GeSb₂Te₄ (GST-124) (No. 160), point defect Geᵢ[0], 28-atom simulation cell, with respect to the elemental phases
functional: DFT (LDA)
remark: doubtful: it includes the strain energy of another functional's geometry
defect formation enthalpy ΔH_f: 1.38 eV